Computed values

Calculations on a Ti atom (bonded to 6 N at 2.08 to 2.22 Å; bonded to the added N; in the electrode's outer plane) at interstitial N (2.2 Å into the amorphous HfO2 from the electrode's outer plane) in a stack of TiN(001)–amorphous HfO2–TiN(001) junction with r2SCAN meta-GGA (remark: one small model of the interface; the stack has a lower, rebuilt form; includes a wider rearrangement of the stack) yield a ground-state Bader charge of Ti of 1.93 e.
With r2SCAN meta-GGA, we obtain for a Ti atom (bonded to 1 H at 2.03 Å, 2 C at 2.10 to 2.11 Å and 2 Al at 2.80 to 2.96 Å; bonded to the added H; 4.1 Å into the electrode from the electrode's other outer plane) at interstitial H (4.1 Å into the electrode from the electrode's outer plane) in a stack of monoclinic HfO2(001) between Ti3AlC(001) electrodes (remark: one small model of the interface; the stack's own moments are left out) a ground-state Bader charge of Ti of 1.24 e.
With r2SCAN on r2SCAN+rVV10 geometries, we obtain for a surface Ti atom (bonded to 8 Si, and to Cl of the adsorbate; 0.1 Å above the adsorbate-free surface's top heavy atom; one of 2 alike) beside reacted SiCl2 (split into Si (on Si and Ti) and 2 × Cl (on Ti)) on TiSi2(001) (Strukturbericht C54, clean surface) (at a coverage of 0.64/nm²) (remark: the thin slab distorts; the surface is metastable, as it has a lower form; other products may be lower) a ground-state Bader charge of Ti of 1.39 e, a Bader charge on Ti in the core-hole state, including the charge of the hole of 0.99 e and a peak-to-peak variation of the initial-state titanium 2p3/2 shift among like atoms of 0.11 eV.
Calculations on a Ti atom (bonded to 4 F, and to O of the surface) of intact adsorbed TiF4 on (2×2)-O/Ru(0001) (0.25 ML, hcp hollow) (at a coverage of 0.99/nm²) with r2SCAN on r2SCAN+rVV10 geometries (remark: a bond of the surface opens) yield a ground-state Bader charge of Ti of 2.34 e, a Bader charge on Ti in the core-hole state, including the charge of the hole of 2.04 e and a change in adsorbate Bader electron population from the ground state to the core-hole state (overestimates electron transfer) of 1.10.
Calculations on a Ti atom (in C6H18N3Ti; bonded to 3 N, and to 3 N of the surface) of reacted Ti(NMe2)4 (split into C6H18N3Ti (on N and Si) and C2H6N (on Si)) on pristine β-Si3N4(0001) (at a coverage of 0.67/nm²) with r2SCAN on r2SCAN+rVV10 geometries (remark: the surface is metastable, as it has a lower form; other products may be lower; less sure, as electrons probably drifted into a level that the hole pulls down) yield a Bader charge on Ti in the core-hole state, including the charge of the hole of 1.76 e and a change in adsorbate Bader electron population from the ground state to the core-hole state (overestimates electron transfer) of 0.68.
With r2SCAN meta-GGA, we obtain for vacancy-mediated Ti diffusion in NbB2 [P6/mmm] (substitutional on the Nb site, paired with V_Nb) a Bader charge of Ti in the lowest-energy configuration of 1.52 e, a magnetic moment of the titanium atom in the minimum-energy configuration of 0 Bohr magnetons, a defect-induced volume change upon relaxation, lowest-energy state of -6.5 Å3, a shortest Ti-B distance in the lowest-energy state of 2.42 Å and a shortest Ti-Nb distance in the lowest-energy state of 3.10 Å.
Calculations on a surface Ti atom (bonded to 5 O, and to N of the adsorbate; 1.5 Å below the adsorbate-free surface's top heavy atom) beside intact adsorbed SiMe2(NMe2)2 on hydroxylated anatase TiO2(001), with 4.7 terminal OH per nm² (coverage 0.78 per nm²) with r2SCAN on r2SCAN+rVV10 geometries (remark: the real surface's full reconstruction is left out; at best metastable, as a reacted form is lower; less sure, as electrons probably drifted into a level that the hole pulls down) yield a Bader charge on Ti in the core-hole state, including the charge of the hole of 2.07 e.
With r2SCAN meta-GGA, we obtain for Ti migration by the interstitial mechanism in HfC [Fm-3m] a Bader charge of Ti in the lowest-energy configuration of 1.24 e, a magnetic moment of the titanium atom in the minimum-energy configuration of 0 Bohr magnetons, a defect-induced volume change upon relaxation, lowest-energy state of 22.0 Å3, a shortest Ti-C distance in the lowest-energy state of 1.99 Å and a shortest Ti-Hf distance in the lowest-energy state of 2.40 Å.
With r2SCAN on r2SCAN+rVV10 geometries, we obtain for a surface Ti atom (bonded to 5 N, and to N of the adsorbate; 0.1 Å below the adsorbate-free surface's top heavy atom) beside intact adsorbed SiH3(NMe2) on bare TiN(100) (coverage 0.86 per nm²) a ground-state Bader charge of Ti of 1.82 e and a Bader charge on Ti in the core-hole state, including the charge of the hole of 1.45 e.
With r2SCAN meta-GGA, we obtain for migration of the Ti interstitial in NiSi2 [Fm-3m] a QTAIM (Bader) net atomic charge of Ti at the saddle point of 1.23 e, a transition-state titanium magnetic moment of 0 Bohr magnetons, a transition-state relaxation volume of 22.9 Å3, a minimum Ti-Si distance at the transition state of 2.36 Å and a minimum Ti-Ni distance at the transition state of 2.55 Å.
With r2SCAN meta-GGA, we obtain for vacancy-mediated Ti diffusion in Pd2Si [P-62m] (substitutional on the Pd site, paired with V_Pd) a QTAIM (Bader) net atomic charge of Ti at the saddle point of 1.41 e, a transition-state titanium magnetic moment of 1.01 Bohr magnetons, a transition-state relaxation volume of 4.9 Å3, a minimum Ti-Si distance at the transition state of 2.65 Å and a minimum Ti-Pd distance at the transition state of 2.71 Å.
Calculations on an added Ti atom in a-Cu50Zr50 (atom relaxed after insertion at the largest voids, unweighted mean over sites) with r2SCAN meta-GGA (remark: a learned potential made the glass) yield a QB(Ti) at the TS of the lowest-Ea hop of 0.55 e, an atomic volume of Ti from Bader analysis, saddle point of the easiest hop of 14.9 Å3, a Ti magmom at the transition state of the easiest hop of 0.4 Bohr magnetons and a nearest-neighbor distance of Ti at the saddle point of the lowest-barrier hop of 2.43 Å.